HISS predicts that a Ga DB backed by three N atoms near the GaN(0001)/HfO2 interface (0.7 Å into the GaN from interface 1, the Ga face, (0001), of GaN against HfO2, total charge 0, reaction: Ga-H + HF → Ga-F + H2) (remark: one path at one site in one model; not checked against measurements) has a barrier for the forward reaction of 0.60 eV, a barrier height for the reverse reaction of 1.16 eV and a reaction energy, ΔE of -0.56 eV.
PBEsol on r2SCAN+rVV10 geometries gives a shorted metal-ferroelectric-metal structure of Pca2_1 Hf0.5Zr0.5O2(001) with Ti-terminated TiN(111) as top and bottom electrodes (8 cation planes thick, ordered alloy, rock-salt TiN strained to fit the film, abrupt single-domain model, polarization counted from cubic fluorite, with Sc in place of all the outermost cations and 1/2 O removed for each outermost cation at its top interface, polarized away from the top interface) (remark: the same calculation in HSE06 missed its lab check; the film became distorted at an interface) an electron Schottky barrier height with polarization pointing away from the interface of 1.76 eV, an EC − EF at the interface that the polarisation points towards of 0.29 eV, a hole barrier height for polarization directed away from the interface of 2.26 eV and a hole barrier height for polarization directed toward the interface of 3.73 eV.